Computed values

Q: What does r²SCAN+rVV10, harmonic give for NaAgI2 in R-3m (element: Ag)?
A: The RMS displacement of Ag along one axis at 298 K (r2SCAN) is 0.193 Å.